r2SCAN+rVV10 run on NaRuWO6 (space group R3) finished: total magnetic moment per atom = 0.00 μ_B/atom
r2SCAN+D4 run on Bi2Po2Te (space group R-3m) finished: mean atomic volume = 36.5 Å³/atom